Simulation summary

| Compound | Space group | Case | Functional | Result | experiment |
|---|---|---|---|---|---|
| Ga2SnTi5 | Fmmm, orthorhombic | Sn-site Al (AlSn), 1 in 4 | DFT-PBEsol | mean density of states in a window of roughly ±0.4 eV centred on E_F 1.250 states/eV per atom | - |
| Ag3CuZn12 | P4/mmm, tetragonal | - | BLYP | mean density of states in a window of roughly ±0.4 eV centred on E_F 0.293 states/eV per atom | - |
| NbNiSn | P63/mmc, hexagonal | Sn-site Sb (SbSn), 1 in 12 | DFT-HSE06 | mean density of states in a window of roughly ±0.4 eV centred on E_F 0.498 states/eV per atom | - |
| FeMnNi6 | P4/mmm, tetragonal | neutral Ni vacancy (VNi) (next to 2 Fe, 2 Mn and 8 Ni), 32-atom cell | DFT-PBEsol | mean density of states in a window of roughly ±0.4 eV centred on E_F 0.908 states/eV per atom; spin polarization near the Fermi level -13.43 %; net μ_spin per cell 38 μ_B; largest single-site spin moment (m_max) 3.278 μ_B | - |
| MnCo3B2 | Fmm2 | neutral B vacancy, 36-atom cell | HISS | mean density of states in a window of roughly ±0.4 eV centred on E_F 0.146 states/eV per atom; spin polarization near the Fermi level 13.91 %; net μ_spin per cell 46.98 μ_B; largest single-site spin moment (m_max) 3.615 μ_B | - |
| Ba2LaO9Ti3 | P2/m, monoclinic | Ti-site Nb (NbTi) (site 2 of 2), 1 in 6 | r²SCAN+D3(BJ) | mean density of states in a window of roughly ±0.4 eV centred on E_F 0.252 states/eV per atom | - |
| Ca3MgPd8 | Cm, monoclinic | - | DFT-HSE06 | mean density of states in a window of roughly ±0.4 eV centred on E_F 0.375 states/eV per atom | - |
| γ-elemental iron | - | - | HISS | mean density of states in a window of roughly ±0.4 eV centred on E_F 0.530 states/eV per atom; spin polarization near the Fermi level -52.76 %; largest single-site spin moment (m_max) 3.169 μ_B | ordered moment 0.7 μB (γ (fcc), for Fe, approximate, metastable γ-Fe at low temperature) |